- Mg2HfSnN4 (space group I-4): r2SCAN+rVV10 net magnetic moment μ 0.00 Bohr magnetons per atom
- MgPNS2 (space group P41): r2SCAN+rVV10 calculated bandgap energy 4.00 eV
- V3O7 (space group C2/c), (1 1 -2) face: r²SCAN (remark: may be polar) surface energy σ 0.58 J/m²
- V2Cr2Si (space group R-3m): r²SCAN formation energy -0.30 eV per atom
- MnCo2CuAl4 (space group Cmmm): r²SCAN G 85 GPa, Young's modulus (Y) 208 GPa
- HBO2 (space group P212121): r2SCAN+rVV10 compression modulus 78 GPa
- TiP3N6 (space group P21): r2SCAN+rVV10 formation energy -0.68 eV per atom
- Nb2OTe2 (space group C2/m): r2SCAN+rVV10 (remark: the magnetic order is undecided) largest site-resolved magnetic moment 0.11 μB, μ_0M_s 0.00 T, spin polarization ratio at the Fermi energy (absolute value) 8 %, energy by which FM order is favored over the best competing order 3 meV per magnetic atom
- Sc2Mn5 (space group I4/mmm): r²SCAN volume per atom 17.3 Å3/atom
- Ge2TaSe4 (space group P-3m1): r2SCAN+rVV10 (remark: the magnetic order is undecided) net magnetic moment μ 0.11 Bohr magnetons per atom
- Sc2SbS5 (space group P-1): r2SCAN+rVV10 formation energy -1.43 eV per atom
- Na2W4O13 (space group P-1): r²SCAN net magnetic moment μ 0.00 Bohr magnetons per atom